DFT results

## monoclinic Ca2Pt2SiGe (space group P21, #4)
r2SCAN+D3(BJ)+SOC results
mean atomic volume: 21.4 Å^3/atom

## Sr5N2Se2 (space group C2/m)
DFT-HSE06 results
computed band gap Eg: 1.54 eV

## orthorhombic MgCuSb (space group Pnma, #62)
SCAN+rVV10 results
electronic DOS in a window of about ±0.4 eV centered on the Fermi energy: 0.135 states/eV per atom

## rhombohedral HgZn4Se2Te3 (space group R3m, #160)
AM05 results
remark: doubtful: it includes the strain energy of another functional's geometry
heat of formation: -0.33 eV/atom

## trigonal discandium carbide (space group P-3m1, #164), (11-20)-oriented surface, 6.6 Å film
HSEsol results
electronic DOS in a window of about ±0.2 eV centered on the Fermi energy: 0.341 states/eV per atom

## monoclinic HfTa7C8 (space group P2/m, #10), neutral hafnium on the tantalum site (Hf_Ta) (site 1 of 5), 32-atom cell
r2SCAN+SOC results
electronic DOS in a window of about ±0.4 eV centered on the Fermi energy: 0.284 states/eV per atom

## Mg8Ga2SnPb (space group I4/mmm)
DFT-r2SCAN results
ρ_calc: 3.779 g cm⁻³
mean nearest-neighbour (NN) spacing: 2.827 Å
a-axis lattice constant: 6.580 Å
c lattice constant: 13.39 Å
average nearest-neighbor distance around Sn (CN = 8): 2.918 Å
average nearest-neighbor distance around Pb (CN = 8): 2.937 Å

## tetragonal Ca4In2Ga2PN3 (space group I4mm, #107)
MACE-MPA-0 (machine-learned potential) results
heat of formation: -0.59 eV/atom

## cubic TiRhCoSn (space group F-43m, #216), substitutional gallium impurity at the tin site (Ga_Sn), 1 in 8
r2SCAN+rVV10 results
remark: not the ground state
energy of substitution: -0.38 eV

## YNi2Ge (space group P63/mmc)
r2SCAN+rVV10 results
heat of formation: -0.62 eV/atom

## triclinic KC2N5H4O6 (space group P1, #1)
r2SCAN+rVV10 results
remark: doubtful
orientationally averaged effective hole mass (harmonic average): 4.532 m0

## cubic Lu4Ru7Ge6 (space group Im-3m, #229), neutral ruthenium on the lutetium site (Ru_Lu), 34-atom cell
DFT-PBEsol results
electronic DOS in a window of about ±0.4 eV centered on the Fermi energy: 0.747 states/eV per atom